Formula	Space group	Case	Theory	Surface energy [J/m2]
(11$\bar{2}$0) Al$_2$MoZr$_3$N$_2$ surface	P3m1, No. 156	6.4 Å film	DFT (r2SCAN)	1.81